First-principles data

Crystal  Space group  Case  Functional  Result
tetragonal CdPbSe₂  P4/mmm  -  rVV10  lowest optical phonon at the zone centre (negative if imaginary) 26.16 cm⁻¹
rhombohedral Ca₂Y₄SO₇  R3m  constrained to the Ca₂In₄SO₇ lattice  r2SCAN+D3(BJ)-ATM  lowest optical phonon at the zone centre (negative if imaginary) 46.71 cm⁻¹; mean electronic relative permittivity 3.914; long-wavelength refractive index (mean over directions) 1.978; birefringence (extraordinary less ordinary index) 0.016
InGaAlN3  Cmc21  -  PBEsol  lowest optical phonon at the zone centre (negative if imaginary) 82.77 cm⁻¹; mean electronic relative permittivity 6.075; mean lattice thermal conductivity at 300 K 61.43 W/(m K); mean lattice thermal conductivity at 300 K with a single isotope of each element 62.78 W/(m K); long-wavelength refractive index (mean over directions) 2.465
tetragonal Nb₅Mo₃  P4/mmm  at 3 gigapascals  r²SCAN  lowest optical phonon at the zone centre (negative if imaginary) 52.87 cm⁻¹
monoclinic HfZrSnS₆  Cm  under biaxial strain of +1% in the (001) plane  rVV10  lowest optical phonon at the zone centre (negative if imaginary) 48.00 cm⁻¹
Ba4Mg2BiAsSb2  Pm  -  r²SCAN  lowest optical phonon at the zone centre (negative if imaginary) 41.83 cm⁻¹
rhombohedral In₂Al₂PAs₃  R3m  -  HISS  lowest optical phonon at the zone centre (negative if imaginary) 49.17 cm⁻¹
hexagonal HfPtAl  P6₃/mmc  constrained to the TiPtAl lattice  PBEsol  lowest optical phonon at the zone centre (negative if imaginary) 97.88 cm⁻¹
trigonal Ga₂B₄As₃Sb₃  P3m1  under biaxial strain of +2% in the (0001) plane  PBEsol  lowest optical phonon at the zone centre (negative if imaginary) 47.56 cm⁻¹
monoclinic CdHgZn₂S₄  Cm  at 6 gigapascals  PBEsol  lowest optical phonon at the zone centre (negative if imaginary) 12.51 cm⁻¹
orthorhombic Ti₄ZnCoN₂  Amm2  under biaxial strain of +2.4% in the (010) plane  PET-OMat-S (machine-learned potential)  lowest optical phonon at the zone centre (negative if imaginary) -30.32 cm⁻¹
Fr2CsBiH2F4  I4/mmm  -  r2SCAN+D3(BJ)  lowest optical phonon at the zone centre (negative if imaginary) -235.9 cm⁻¹; mean electronic relative permittivity 2.944; long-wavelength refractive index (mean over directions) 1.716; birefringence (extraordinary less ordinary index) 0.265